formula	case	functional	shortest Fe-Fe distance within the cluster [Å]	shortest distance to a surface C atom [Å]	net Bader charge on the cluster [e]	net Hirshfeld spin moment on the cluster [μB]	adhesion energy against the free cluster frozen in this shape (positive if bound) [eV]
adsorbed iron cluster of 4 atoms on graphene	lowest-energy structure lying parallel to the surface	r2SCAN+rVV10	2.18	2.23	1.23	13.0	1.40